DFT results

At the r²SCAN level, nickel at the coincidence-lattice interface between Ru(0001) and the N-terminated (0001) face of WC-type TaN (substituting on the most open Ru site, one solute atom per 1.01 nm², matched at 16:13 surface cells, rotated by 13.9°, TaN strained by 2.2% and 2.2%) (remark: not checked against measurements; an idealized interface, with no sites tried inside the TaN) shows a segregation energy ΔE_seg from a bulk Ru substitutional site (negative if bound) of 0.00 eV.

According to optB88-vdW on rev-vdW-DF2 geometries, an ordered monolayer of the thiol C11H22S (R-SH → RS* + H*, R = undec-10-enyl, H* on a surface anion) on bare AlN(10-10) (4.32 molecules per nm², 2 per cell) (remark: this kind of calculation missed its lab check; such changes were mostly too negative) has a ΔΦ (vacuum level shift, no band bending) of -0.12 eV.